First-principles data

[HSE06] alpha-quartz silicon(IV) oxide (P3_221), P_Si-N_O pair, charge +1, spin 1/2, about C1 symmetry, nucleus: O with 1 P at 1.53 Å and 1 Si at 1.68 Å, 2.53 Å from the atom with the most spin: ¹⁷O A-tensor eigenvalue of smallest magnitude = 3.48 MHz, intermediate-magnitude principal value of the ¹⁷O hyperfine tensor = 3.74 MHz, oxygen-17 hyperfine interaction tensor eigenvalue farthest from zero = -17.5 MHz, A_iso^core(¹⁷O) = 5.39 MHz